Computed values

When the Langmuir-Hinshelwood step hfac* + H2O* → Hhfac* + OH* on Ir(100) (Hhfac: hexafluoroacetylacetone (enol), hfac: hexafluoroacetylacetonate) is calculated with r2SCAN+rVV10//rev-vdW-DF2 (remark: the same calculation in rev-vdW-DF2 missed its lab check; a lower minimum lies just before the saddle), the activation barrier from the separately adsorbed reactants is 0.15 eV.
We ran RPBE//rev-vdW-DF2 on the reaction Mo(CH2CHCH2)Cp(CO)2* + O* → Mo(CH2CHCH2)(CO)2* + cyclo[CH(O)CHCHCHCH]* on Mo(321) (remark: an adsorbate's ring lies on the surface, and has nearly left its metal; the barrier may be far too high, as the path may not begin at the reactant's lowest pose; only an estimate, as no saddle converged) and found that its activation barrier from the separately adsorbed reactants is 2.55 eV.
We ran rev-vdW-DF2 on c-[CH2CHCHCH2CHCHCHCH]* + O* → c-[CH2CHCHCHCHCHCHCH]* + OH* on Rh(100) (remark: this method missed its lab check) and found that its activation barrier from the separately adsorbed reactants is 1.09 eV.
When the reaction Ru(MeCp)2* + O* → Ru(cyclo[C(CH2)CHCHCHCH])(MeCp)* + OH* on Ru(0001) precovered with 7.5 O per nm² (1.59 nm² cell) is calculated with RPBE//rev-vdW-DF2, the activation barrier from the separately adsorbed reactants is 1.25 eV.